Calculated properties

| Formula | Symmetry | System | Method | Remark | Result | lab value |
|---|---|---|---|---|---|---|
| AgYTe2 | P-42_1m, no. 113 | - | HSE06 | - | calculated direct gap Eg,dir 1.509 eV | - |
| PtMo | Pmma, no. 51 | sheared by +3.6% between the [010] and [001] axes | MEAM (force field) | - | minimum optical phonon frequency ω_min at the Γ point (imaginary modes negative) 77.12 cm⁻¹ | - |
| Ti6Ga2C | P4/mmm | +2% uniaxial strain along [001] | PET-MAD-S 1.6 (machine-learned potential) | - | E_strain 1.550 meV atom⁻¹; uniaxial stress (tension positive) 1.645 GPa | - |
| K2SiCl6 | Fm-3m, no. 225 | lattice fixed to that of Rb2SiCl6 | HSE06 | - | calculated direct gap Eg,dir 4.737 eV | - |
| Mg3SeS2 | Cmcm, no. 63 | - | WC | - | average volume per atom 18.9 Å3/atom | - |
| CsRbOsO2F4 | Cm | -3% biaxial strain in the (001) plane | r²SCAN | - | calculated direct gap Eg,dir 1.623 eV | - |
| In2SrI4 | C2/m, no. 12 | P = 1 GPa | r²SCAN | - | minimum optical phonon frequency ω_min at the Γ point (imaginary modes negative) 27.09 cm⁻¹; relative permittivity εr (electronic contribution, averaged over directions) 5.130; static refractive index n(0) averaged over directions 2.265 | - |
| Zn2Au3Ta | P4/mmm, no. 123 | - | HSE06 | - | electronic density of states near the Fermi level (within about 0.2 eV) 0.320 states/eV per atom | - |
| AlB2N3 | P3m1 | - | PBEsol | without LO-TO splitting | ω_max(Γ) 1161 cm⁻¹ | - |
| VSTe | P3m1, no. 156 | lattice fixed to that of SnSTe | HSE06+D3(BJ) | - | net magnetization 0.49 μB per atom | - |
| Mo2ZrO8 | C2/m, no. 12 | - | r²SCAN+D3(BJ) | doubtful: two programs disagree under rVV10 | cell length c 5.494 Å | - |
| B19 WIr | Pmma | -0.8% biaxial strain in the (001) plane | PBEsol | - | electronic density of states near the Fermi level (within about 0.2 eV) 0.616 states/eV per atom; ⟨vF⟩ 5.851 10⁵ m/s; E_strain 4.536 meV atom⁻¹; mean in-plane stress (negative in compression) -6.127 GPa | - |
| PtCu3 | Pm-3m | - | TPSS | - | calculated bandgap 0.00 eV | band gap 0 eV (ordered L1_2, metallic, no gap) |
| ordered Ca0.5Sr0.5I0.5Cl1.5 | R3m, no. 160 | - | r²SCAN | - | calculated direct gap Eg,dir 4.948 eV | - |
| MgPb4Se2Te3 | R3m, no. 160 | - | HISS | - | CBM effective mass 0.22 m_e | - |
| HfTeCl2 | R3m, no. 160 | - | rev-vdW-DF2 | - | θD^el 206.5 K | - |